DFT results

When Ta2HfC3 (space group P-3m1) is calculated with PBEsol, the V/N is 11.4 A^3/atom.
When a neutral N vacancy (VN) (site 6 of 6) in Al3Ga2InN6 (space group Cm) (36-atom cell, from the pure elements) is calculated with PET-OMat-S (machine-learned potential), the formation energy is 3.29 eV.